Within r2SCAN meta-GGA, NaCu2Si (P63/mmc, No. 194) is found to have an enthalpy of formation of -0.06 eV/atom.
As measured, InCl (P213) has a formation enthalpy of -0.9649 eV/atom (298.15 K). indium(I) chloride (P63/mmc, No. 194) was studied in r2SCAN+rVV10, where its enthalpy of formation equals -0.82 eV/atom.
Within r2SCAN+rVV10, cesium tetrabromopalladate(II) (I4/mmm, No. 139) is found to have an enthalpy of formation of -1.36 eV/atom.
Within r2SCAN+rVV10, CsAg (R-3m) is found to have an enthalpy of formation of 0.07 eV/atom.